First-principles data

Task: estimate the r2SCAN+U result for MnHAsO3 (P-1).
Answer: largest atomic moment 3.99 μB, magnetisation 0.00 T and lead of parallel spins over the best other order -8 meV per magnetic atom

Task: estimate the r2SCAN+rVV10 result for Cs2AgHgF6 (I4/mmm, No. 139).
Answer: largest atomic moment 0.51 μB, magnetisation 0.00 T and lead of parallel spins over the best other order -5 meV per magnetic atom

Task: estimate the r2SCAN+rVV10 result for FeSeI (I212121).
Answer: largest atomic moment 3.39 μB, magnetisation 0.00 T and lead of parallel spins over the best other order -484 meV per magnetic atom

Task: estimate the r2SCAN+rVV10 result for Cs2CoCrS4 (C2, No. 5).
Answer: largest atomic moment 2.09 μB, magnetisation 0.00 T and lead of parallel spins over the best other order -62 meV per magnetic atom

Q: What does DFT (r2SCAN) give for 1T-LiVS2?
A: The largest atomic moment is 1.62 μB, the magnetisation is 0.00 T, the size of the spin polarisation at Fermi level is 0.0 % and the lead of parallel spins over the best other order is -48 meV per magnetic atom.

Q: What does r2SCAN+U give for Cr3O7 (Immm, No. 71) (remark: the magnetic order is undecided)?
A: The largest atomic moment is 1.76 μB, the magnetisation is 0.43 T, the size of the spin polarisation at Fermi level is 100 % and the lead of parallel spins over the best other order is 0.0 meV per magnetic atom.